Calculated properties

2H-WSe2 (P63/mmc), Zr on W's site | DD-RSH-CAM | nearest-neighbour distance dNN of Zr (neighbour: Se), charge 0: 2.60 angstrom | Zr displacement from the ideal lattice site, charge state 0: 0.02 angstrom